| crystal | symmetry | functional | result |
|---|---|---|---|
| Ca₃CuIrO₆ | C2/c | r²SCAN | rms displacement at 298 K (Ir, a) 0.059 Å; rms displacement at 298 K (Ir, b) 0.061 Å; rms displacement at 298 K (Ir, c) 0.055 Å; rms displacement at 298 K (O, a) 0.088 Å; rms displacement at 298 K (O, b) 0.102 Å; rms displacement at 298 K (O, c) 0.082 Å |
| CrOTe₂Y | C2/m | r²SCAN | rms displacement at 298 K (Y, a) 0.096 Å; rms displacement at 298 K (Y, b) 0.082 Å; rms displacement at 298 K (Y, c) 0.095 Å; rms displacement at 298 K (Cr, a) 0.083 Å; rms displacement at 298 K (Cr, b) 0.084 Å; rms displacement at 298 K (Cr, c) 0.100 Å |
| AuBr₂Cl₂Rb | C2/c | r²SCAN+rVV10 | rms displacement at 298 K (Rb, a) 0.190 Å; rms displacement at 298 K (Rb, b) 0.175 Å; rms displacement at 298 K (Rb, c) 0.195 Å; rms displacement at 298 K (Au, a) 0.167 Å; rms displacement at 298 K (Au, b) 0.136 Å; rms displacement at 298 K (Au, c) 0.132 Å |
| AsO₆PdSr | P312 | r²SCAN | rms displacement at 298 K (O, c) 0.093 Å; rms displacement at 298 K (O, perpendicular to c) 0.088 Å |
| LiAg3Ru2O6 | C2/m | r²SCAN | rms displacement at 298 K (Li, a) 0.109 Å; rms displacement at 298 K (Li, b) 0.108 Å; rms displacement at 298 K (Li, c) 0.141 Å; rms displacement at 298 K (Ag, a) 0.100 Å; rms displacement at 298 K (Ag, b) 0.100 Å; rms displacement at 298 K (Ag, c) 0.075 Å |
| Cs₂F₆GaLi | P-3m1 | r²SCAN | rms displacement at 298 K (Cs, c) 0.178 Å; rms displacement at 298 K (Cs, perpendicular to c) 0.135 Å; rms displacement at 298 K (Li, c) 0.118 Å; rms displacement at 298 K (Li, perpendicular to c) 0.166 Å; rms displacement at 298 K (Ga, c) 0.103 Å; rms displacement at 298 K (Ga, perpendicular to c) 0.118 Å |
| ordered CsBr₀.₈Cl₀.₂ | Immm | r²SCAN+rVV10 | rms displacement at 298 K (Cl, a) 0.184 Å; rms displacement at 298 K (Cl, b) 0.213 Å; rms displacement at 298 K (Cl, c) 0.190 Å |
| GeS₂Se₂Sr₂ | P2₁/m | r²SCAN+rVV10 | rms displacement at 298 K (Sr, a) 0.116 Å; rms displacement at 298 K (Sr, b) 0.149 Å; rms displacement at 298 K (Sr, c) 0.099 Å; rms displacement at 298 K (Ge, a) 0.095 Å; rms displacement at 298 K (Ge, b) 0.101 Å; rms displacement at 298 K (Ge, c) 0.099 Å |
| Al₂AsMnO₈ | Cmmm | r²SCAN+U | rms displacement at 298 K (Mn, a) 0.050 Å; rms displacement at 298 K (Mn, b) 0.054 Å; rms displacement at 298 K (Mn, c) 0.045 Å; rms displacement at 298 K (Al, a) 0.058 Å; rms displacement at 298 K (Al, b) 0.064 Å; rms displacement at 298 K (Al, c) 0.051 Å |
| SrMn6O11 | Cmc21 | r²SCAN+U | rms displacement at 298 K (O, a) 0.078 Å; rms displacement at 298 K (O, b) 0.078 Å; rms displacement at 298 K (O, c) 0.074 Å |
| ZnAl2GeN4 | I-42m | r²SCAN | rms displacement at 298 K (Zn, c) 0.069 Å; rms displacement at 298 K (Zn, perpendicular to c) 0.065 Å; rms displacement at 298 K (Al, c) 0.058 Å; rms displacement at 298 K (Al, perpendicular to c) 0.057 Å; rms displacement at 298 K (Ge, c) 0.052 Å; rms displacement at 298 K (Ge, perpendicular to c) 0.053 Å |
| MgRu₂Sc₃ | P4/mmm | r²SCAN | rms displacement at 298 K (Sc, c) 0.085 Å; rms displacement at 298 K (Sc, perpendicular to c) 0.081 Å; rms displacement at 298 K (Mg, c) 0.106 Å; rms displacement at 298 K (Mg, perpendicular to c) 0.105 Å; rms displacement at 298 K (Ru, c) 0.087 Å; rms displacement at 298 K (Ru, perpendicular to c) 0.068 Å |
| Ag₂Se | Pnma | r²SCAN | rms displacement at 298 K (Ag, a) 0.171 Å; rms displacement at 298 K (Ag, b) 0.151 Å; rms displacement at 298 K (Ag, c) 0.155 Å; rms displacement at 298 K (Se, a) 0.129 Å; rms displacement at 298 K (Se, b) 0.125 Å; rms displacement at 298 K (Se, c) 0.131 Å |
| Fe₂NiO₈P₂ | P2₁/c | r²SCAN+U | rms displacement at 298 K (Ni, a) 0.082 Å; rms displacement at 298 K (Ni, b) 0.067 Å; rms displacement at 298 K (Ni, c) 0.076 Å; rms displacement at 298 K (Fe, a) 0.074 Å; rms displacement at 298 K (Fe, b) 0.081 Å; rms displacement at 298 K (Fe, c) 0.078 Å |
| orthorhombic GaLaO₃ | - | r²SCAN | rms displacement at 298 K (La, a) 0.073 Å; rms displacement at 298 K (La, b) 0.069 Å; rms displacement at 298 K (La, c) 0.069 Å; rms displacement at 298 K (Ga, a) 0.058 Å; rms displacement at 298 K (Ga, b) 0.059 Å; rms displacement at 298 K (Ga, c) 0.058 Å |
| CoCu₂O₃ | Pmmn | r²SCAN+U | rms displacement at 298 K (O, a) 0.073 Å; rms displacement at 298 K (O, b) 0.085 Å; rms displacement at 298 K (O, c) 0.098 Å |
| RbS₂Tb | R-3m | r²SCAN+rVV10 | rms displacement at 298 K (Rb, c) 0.107 Å; rms displacement at 298 K (Rb, perpendicular to c) 0.127 Å; rms displacement at 298 K (Tb, c) 0.093 Å; rms displacement at 298 K (Tb, perpendicular to c) 0.081 Å; rms displacement at 298 K (S, c) 0.092 Å; rms displacement at 298 K (S, perpendicular to c) 0.091 Å |
| moskvinite-(Y) (KNa₂O₁₅Si₆Y) | - | r²SCAN | rms displacement at 298 K (O, a) 0.103 Å; rms displacement at 298 K (O, b) 0.109 Å; rms displacement at 298 K (O, c) 0.096 Å |
| PtScTaO6 | P42nm | r²SCAN | rms displacement at 298 K (O, c) 0.067 Å; rms displacement at 298 K (O, perpendicular to c) 0.078 Å |
| 3R β-CCuNS | - | r²SCAN | rms displacement at 298 K (Cu, c) 0.105 Å; rms displacement at 298 K (Cu, perpendicular to c) 0.161 Å; rms displacement at 298 K (C, c) 0.099 Å; rms displacement at 298 K (C, perpendicular to c) 0.144 Å; rms displacement at 298 K (N, c) 0.098 Å; rms displacement at 298 K (N, perpendicular to c) 0.179 Å |
| TeZr₃ | I-4 | r²SCAN | rms displacement at 298 K (Zr, c) 0.079 Å; rms displacement at 298 K (Zr, perpendicular to c) 0.080 Å; rms displacement at 298 K (Te, c) 0.074 Å; rms displacement at 298 K (Te, perpendicular to c) 0.081 Å |
| AlBiO₆Ru | P4₂nm | r²SCAN | rms displacement at 298 K (Bi, c) 0.049 Å; rms displacement at 298 K (Bi, perpendicular to c) 0.058 Å; rms displacement at 298 K (Al, c) 0.055 Å; rms displacement at 298 K (Al, perpendicular to c) 0.066 Å; rms displacement at 298 K (Ru, c) 0.045 Å; rms displacement at 298 K (Ru, perpendicular to c) 0.051 Å |
| S₂TeZn₃ | Cc | r²SCAN | rms displacement at 298 K (S, a) 0.093 Å; rms displacement at 298 K (S, b) 0.092 Å; rms displacement at 298 K (S, c) 0.094 Å |
| NbP₂S₈ | P-4n2 | r²SCAN | rms displacement at 298 K (Nb, c) 0.141 Å; rms displacement at 298 K (Nb, perpendicular to c) 0.114 Å; rms displacement at 298 K (P, c) 0.158 Å; rms displacement at 298 K (P, perpendicular to c) 0.121 Å; rms displacement at 298 K (S, c) 0.165 Å; rms displacement at 298 K (S, perpendicular to c) 0.142 Å |
| AsBa₂Ca₂OSb | I4mm | r²SCAN+rVV10 | rms displacement at 298 K (As, c) 0.098 Å; rms displacement at 298 K (As, perpendicular to c) 0.096 Å; rms displacement at 298 K (O, c) 0.117 Å; rms displacement at 298 K (O, perpendicular to c) 0.087 Å |
| AgGeS₇Y₃ | P6₃ | r²SCAN | rms displacement at 298 K (Ag, c) 0.138 Å; rms displacement at 298 K (Ag, perpendicular to c) 0.099 Å; rms displacement at 298 K (Y, c) 0.099 Å; rms displacement at 298 K (Y, perpendicular to c) 0.092 Å; rms displacement at 298 K (Ge, c) 0.074 Å; rms displacement at 298 K (Ge, perpendicular to c) 0.087 Å |
| CaAl4O7 | C2/c | r²SCAN | rms displacement at 298 K (O, a) 0.082 Å; rms displacement at 298 K (O, b) 0.084 Å; rms displacement at 298 K (O, c) 0.079 Å |
| F₄Ti | C2/c | r²SCAN+rVV10 | rms displacement at 298 K (Ti, a) 0.127 Å; rms displacement at 298 K (Ti, b) 0.136 Å; rms displacement at 298 K (Ti, c) 0.106 Å; rms displacement at 298 K (F, a) 0.143 Å; rms displacement at 298 K (F, b) 0.161 Å; rms displacement at 298 K (F, c) 0.141 Å |
| ordered CaHf₀.₅Ti₀.₅O₃ | P2₁/c | r²SCAN | rms displacement at 298 K (Ca, a) 0.082 Å; rms displacement at 298 K (Ca, b) 0.081 Å; rms displacement at 298 K (Ca, c) 0.085 Å; rms displacement at 298 K (Hf, a) 0.057 Å; rms displacement at 298 K (Hf, b) 0.056 Å; rms displacement at 298 K (Hf, c) 0.057 Å |
| HfO₆SrTe | P-31c | r²SCAN | rms displacement at 298 K (Sr, c) 0.078 Å; rms displacement at 298 K (Sr, perpendicular to c) 0.097 Å; rms displacement at 298 K (Hf, c) 0.101 Å; rms displacement at 298 K (Hf, perpendicular to c) 0.065 Å; rms displacement at 298 K (Te, c) 0.076 Å; rms displacement at 298 K (Te, perpendicular to c) 0.063 Å |
| B₂C₂Sc | Pbam | r²SCAN | rms displacement at 298 K (C, a) 0.051 Å; rms displacement at 298 K (C, b) 0.050 Å; rms displacement at 298 K (C, c) 0.075 Å |
| Ca3Pd4Ge4 | Immm | r²SCAN | rms displacement at 298 K (Ca, a) 0.103 Å; rms displacement at 298 K (Ca, b) 0.109 Å; rms displacement at 298 K (Ca, c) 0.106 Å; rms displacement at 298 K (Pd, a) 0.112 Å; rms displacement at 298 K (Pd, b) 0.095 Å; rms displacement at 298 K (Pd, c) 0.095 Å |